α-Al2O3 (space group R-3c), C on Al's site next to interstitial H, charge +1, spin 1/2, about C1 symmetry, nucleus: Al with 6 O at 1.82 to 2.22 Å, 3.23 Å from the atom with the most spin by DD-PBE0 on HSE06 geometries (remark: this charge is never the stable one) → ²⁷Al nuclear quadrupole coupling constant (NQCC) 5.57 MHz, ∫(ρ↑ − ρ↓) dV over the atom's Voronoi cell 0.006 electrons
AlN, B_Al, charge +1, spin 1/2, about Cs symmetry, nucleus: Al with 4 N at 1.88 to 1.90 Å, 4.62 Å from the atom with the most spin, mean of 2 alike by r²SCAN on HSE06 geometries → ²⁷Al nuclear quadrupole coupling constant (NQCC) 1.33 MHz, ∫(ρ↑ − ρ↓) dV over the atom's Voronoi cell 0.004 electrons